Computed values

Q: What does DFT (LDA) give for LiAgGa2Te4 in I-4 (remark: doubtful: it includes the strain energy of another functional's geometry)?
A: The enthalpy of formation is -0.38 eV atom⁻¹.

Task: estimate the SevenNet-l3i5 (machine-learned potential) result for TiNiGe in Pnma.
Answer: enthalpy of formation -0.72 eV atom⁻¹

Q: What does DFT-PBEsol give for Cs5RbAu2Ge8 in Pm?
A: The enthalpy of formation is -0.29 eV atom⁻¹.

Q: What does DFT-r2SCAN give for AgCuIn4 in I422?
A: The enthalpy of formation is -0.01 eV atom⁻¹.

Q: What does PBE+D3(BJ) give for ordered W0.5Mo0.5Se2 in C2/m?
A: The enthalpy of formation is -0.62 eV atom⁻¹.

Q: What does optB86b-vdW give for ordered W0.75Mo0.25Te2 in Pm (remark: doubtful: it includes the strain energy of another functional's geometry)?
A: The enthalpy of formation is -0.11 eV atom⁻¹.

Q: What does PET-OMat-S (machine-learned potential) give for Be2CdZnTeSe3 in Cm?
A: The enthalpy of formation is -0.61 eV atom⁻¹.

Task: estimate the DFT-PBEsol result for HfTiV2O8 in Pm.
Answer: enthalpy of formation -2.83 eV atom⁻¹

Task: estimate the DFT-PBE result for wurtzite Si0.5Ge0.5 in P63mc.
Answer: enthalpy of formation 0.05 eV atom⁻¹

Task: estimate the PET-OMat-S (machine-learned potential) result for TaNb2CN2 in Imm2.
Answer: enthalpy of formation -0.87 eV atom⁻¹

Q: What does MACE-MPA-0+D3(BJ) (machine-learned potential) give for InAlO3 in R3c?
A: The enthalpy of formation is -2.48 eV atom⁻¹.

Task: estimate the PET-MAD-S 1.6 (machine-learned potential) result for HfZr2SnSe8 in C2/m (remark: doubtful: it includes the strain energy of another functional's geometry).
Answer: enthalpy of formation -1.24 eV atom⁻¹

Task: estimate the DFT-r2SCAN result for marcasite-type RuAs2 (remark: doubtful: it includes the strain energy of another functional's geometry).
Answer: enthalpy of formation -0.46 eV atom⁻¹

Q: What does PET-MAD-S 1.6 (machine-learned potential) give for Mg6SiSnGe in Imm2?
A: The enthalpy of formation is -0.26 eV atom⁻¹.

Q: What does vdW-DF-C09 give for In5GaTe3Se3 in Cm (remark: doubtful: it includes the strain energy of another functional's geometry)?
A: The enthalpy of formation is -0.38 eV atom⁻¹.

Q: What does PET-OMat-S+D3(BJ) (machine-learned potential) give for a sheet of ordered Hf0.5Zr0.5S2 in P21/m (layer count 1)?
A: The enthalpy of formation is -1.59 eV atom⁻¹.